| Compound | System | Method | Remark | Result |
|---|---|---|---|---|
| uncovered Cu(111) surface | reaction Me* + H* → CH4 (ligand's removal by adsorbed hydrogen; following CH4 → Me* + H*), 0.88 nm² supercell | transition-state theory on rev-vdW-DF2//r²SCAN+rVV10 | not checked against measurements | log10[k(100 °C)/s⁻¹] 3.0; log10[k(200 °C)/s⁻¹] 5.3; log10[k(300 °C)/s⁻¹] 6.8; log10[k(400 °C)/s⁻¹] 7.8 |
| H/Ge(111) at a coverage of one H on every top-layer Ge atom | etch step (*Ge)GeF3 + HF(g) + HF(g) → *GeH + GeF4(g) + HF(g) (HF breaking the last Ge-Ge back bond, with a second HF as the proton's relay; once the site has reacted with 2 HF), cell area 1.25 nm² | transition-state theory on HSE06-D3(BJ)//r²SCAN+rVV10 with a ωB97M-V cluster correction | r2SCAN+rVV10 missed its lab check on barriers; other bonds change too | decadic logarithm of the barrier-crossing rate constant in s⁻¹ from the adsorbed state at 25 °C -27.5; decadic logarithm of the barrier-crossing rate constant in s⁻¹ from the adsorbed state at 250 °C -11.0; decadic logarithm of the barrier-crossing rate constant in s⁻¹ from the adsorbed state at 600 °C -2.2 |
| amorphous Si3N4 surface terminated with 4.3 NH2 and 4.3 NH per nm² | etch step (*N)2(*NH)Si(NH2) + HF(g) → (*N)2(*NH)SiF + NH3(g) (HF replacing NH2), initial coordination shell of the reacting Si: 4 N at 1.71, 1.71, 1.81 and 1.85 Å, scissile bond 1.71 Å, supercell area 1.16 nm² | transition-state theory on HSE06-D3(BJ)//r²SCAN+rVV10 | r2SCAN+rVV10 missed its lab check on barriers; a proton is already shared or passed in the adsorbed state; its edge-sharing tetrahedra may be unusually reactive; one patch of a glass that a learned potential made; one site of one small amorphous model; other bonds change too; the surface is metastable, as it has a lower form | decadic logarithm of the barrier-crossing rate constant in s⁻¹ from the adsorbed state at 25 °C -6.0; decadic logarithm of the barrier-crossing rate constant in s⁻¹ from the adsorbed state at 250 °C 2.1; decadic logarithm of the barrier-crossing rate constant in s⁻¹ from the adsorbed state at 600 °C 6.4 |
| bare α-Al2O3(0001) | reaction BCl3 → BCl2* + Cl* (dissociative adsorption), 1.37 nm² cell | transition-state theory on r²SCAN+rVV10 | this method missed its lab check on barriers | log k (base 10, s⁻¹) referenced to the adsorbed state, T = 100 °C 12.0 |